DFT results

At the a collision-limit estimate on CCSD(T)//PBE0-D3(BJ) with Lindemann falloff level, the gas-phase reaction WOI → WO + I (remark: not checked against measurements; spin-orbit coupling is treated only roughly; a ground state's spin is unsure) shows an upper bound on the rate constant as log10(k/s⁻¹), 300 °C, 100 Pa N$_{2}$ of -16.9.
At the a collision-limit estimate on ωB97M-V//PBE0-D3(BJ) with Lindemann falloff level, the gas-phase reaction Nb(CH3O)5 → Nb(CH3O)4 + CH3O (remark: not checked against measurements) shows an upper bound on the rate constant as log10(k/s⁻¹), 300 °C, 100 Pa N$_{2}$ of -14.0.